DFT results

1. calcium cyanamide (R3̄m, rhombohedral), neutral Cu interstitial defect, 32-atom cell, from the pure elements: GGA-PBEsol (remark: doubtful: the cell isn't fully relaxed) formation energy 3.55 eV
2. Be₂₄HfMn (C2/m, monoclinic), neutral Be vacancy (site 3 of 10), 26-atom cell, from the pure elements: MACE-MPA-0 (machine-learned potential) formation energy 1.23 eV
3. SnGeSi₄N₈ (Pm, monoclinic), neutral N vacancy (site 6 of 8), 28-atom cell, from the pure elements: SevenNet-0 (machine-learned potential) formation energy 4.78 eV
4. Ru₅Si₃ (Pbam, orthorhombic), neutral Ru vacancy (next to 8 Ru and 6 Si), 32-atom cell, Si-rich: revTPSS (remark: doubtful: it includes the strain energy of another functional's geometry) formation energy 1.86 eV
5. NbAsP (C2/m, monoclinic), neutral P antisite on the As site, 36-atom cell, from the pure elements: PET-OMAD-S (machine-learned potential) formation energy -0.27 eV
6. ScGe₂SbTe₅ (P3m1, trigonal), neutral Te vacancy (next to 3 Ge), 36-atom cell, from the pure elements: SevenNet-0 (machine-learned potential) (remark: doubtful: it includes the strain energy of another functional's geometry) formation energy 1.48 eV
7. In₂Ga₃AlN₆ (P3m1, trigonal), neutral N vacancy (site 3 of 6), 48-atom cell, from the pure elements: optB88-vdW (remark: doubtful: it includes the strain energy of another functional's geometry) formation energy 2.93 eV
8. Ge₆SeTe₅ (Cm, monoclinic), neutral Ge antisite on the Te site (site 3 of 5), 36-atom cell, from the pure elements: GGA-PBEsol formation energy 1.21 eV